DFT results

Q: What does r2SCAN ΔSCF on r2SCAN+rVV10 geometries give for a surface Co atom (bonded to 9 Co, and to Ti of the adsorbate; level with the adsorbate-free surface's top heavy atom; one of 2 alike) beside the adsorbed product of the step Ti(NMe2)4 → Ti(NMe2)3* + NMe2* on clean Co(0001) surface (at a coverage of 1.19/nm²) (remark: its lab check passed, but had no case like this; the product may have lower forms; about the mean of a spin-split line)?
A: The ΔE_B(Co 2p3/2) relative to the substrate line is -0.01 eV, the initial-state term of ΔE_B(Co 2p3/2) relative to the substrate line is -0.14 eV and the ΔBE_final(Co 2p3/2) vs. substrate peak is 0.13 eV.